Task: estimate the PBEsol result for monoclinic Hg₆Cd₂Se₃STe₄ (space group Pm).
Answer: ΔH_f -0.22 eV/atom

Q: What does PBEsol give for monoclinic InAlGa₂P₃As (space group Pm)?
A: The isotropic aggregate V_P is 5.581 km s⁻¹, the v_t (polycrystal) is 3.141 km s⁻¹ and the θ_D^el is 371.1 K.

Q: What does r²SCAN give for cubic CePt₂ (space group Fd3̄m) (remark: doubtful: the cells may be in different spin or electronic states, so their differences needn't come from the stated change)?
A: The maximum atom-resolved spin moment is 0.760 μB.

Q: What does AK13 give for a substitutional Ru impurity at the Zn site in B3 ZnO (1 of 16 replaced) (remark: doubtful: the run may have ended in a false, metastable or unconverged electronic or spin state)?
A: The total spin magnetic moment of the cell is 4.031 μB.